First-principles data

Task: estimate the r2SCAN result for rhombohedral BaMg<sub>12</sub>Au<sub>6</sub> (space group R-3m, #166).
Answer: bulk elastic modulus 46 GPa

Task: estimate the r2SCAN result for orthorhombic CrFe<sub>5</sub>Ir<sub>6</sub> (space group Immm, #71).
Answer: bulk elastic modulus 249 GPa